Formula & Space group & System & observed & Method & Remark & Result \\
\hline
HfZrRu2Sb2 & P-4m2 & +1.2% uniaxial strain along [110] & - & r2SCAN meta-GGA & - & mean transverse normal strain -0.386 % \\
NiPtRuTa & Pmmm & - & - & HSE06 hybrid DFT & doubtful: it includes the strain energy of another functional's geometry & ΔHf -0.54 eV atom⁻¹ \\
BiAuCa2 & Fm-3m & - & - & r2SCAN meta-GGA & - & Hill shear modulus 26.08 GPa; modulus of elasticity (Hill average) 65.88 GPa; elastic constant C11 100.2 GPa; elastic constant C12 19.35 GPa; elastic constant C44 19.31 GPa \\
Cd2YCa & Fm-3m & - & - & r2SCAN meta-GGA & - & volume per atom 26.6 Å³ per atom \\
Ca4N2BrI & R-3m & - & - & HSE06 hybrid DFT & - & ΔHf -1.36 eV atom⁻¹ \\
titanium trisulfide & Cmcm & biaxially strained by +1.5% in the (010) plane & unstrained TiS3 (P21/m): highest zone-centre phonon = 559 cm⁻¹ (Ag diatomic S-S stretch, Raman) & GFN1-xTB (tight binding) & doubtful: it relaxed to a cell whose proportions differ from the given one's by over 8%; without LO-TO splitting & highest Γ-point phonon frequency 502 cm^-1 \\
CrTiZr2Hf4N4 & Imm2 & - & - & PET-OMat-S (machine-learned potential) & - & K0 186 GPa \\
Cd5S3Se2 & I-4m2 & -1% [001] uniaxial strain & - & optB86b-vdW & - & calculated min. direct gap 0.702 eV \\